With harmonic transition-state theory on r²SCAN+rVV10//rev-vdW-DF2, we obtain for the reaction SiH(CH3)3* → Si(CH3)3* + H* on Ir(111) precovered with 7.8 Si per nm² (1.03 nm² cell) (remark: the same calculation in rev-vdW-DF2 missed its lab check on clean surfaces' barriers; may be too fast, as any rise to the separated fragments isn't counted) a log10(kf/s⁻¹) at 200 °C of 10.5, a log10(kf/s⁻¹) at 300 °C of 10.7, a log10(kf/s⁻¹) at 400 °C of 10.8 and a log10 of the reactive sticking coefficient at 300 °C of -1.3.

Calculations on Zn/Si co-doped zinc-blende Al0.75Sc0.25N (4.17% Zn and 4.17% Si, as fractions of cation sites) (unstressed, disorder represented by a single Al32Sc12Si2Zn2N48 quasirandom cell) with r2SCAN (remark: not checked against measurements) yield a unit-cell edge length a of 4.495 angstrom.

With PBEsol, we obtain for the band of the in-plane vibration of H bonded to three Rh (mixed with the up-and-down vibration of H bonded to three Rh; the higher in wavenumber of 2 such; one mode per cell) at the reacting site after the step SiH2Cl* → SiH2* + Cl* (earlier: SiH2Cl2 dissociates at its bond to Cl) on clean Rh(111) (slab model with a cell area of 1.0 nm²) (remark: such values missed their lab check in r2SCAN+rVV10; the product may have lower forms) a harmonic wavenumber of 749 cm^-1.

With PBEsol at r²SCAN's lattice, we obtain for Be_Ga in zinc-blende GaSb (charge -1, Td symmetry, local vibrational mode: the only one, 3-fold degenerate) a harmonic vibrational frequency (64-site supercell, single k-point) of 420 cm^-1.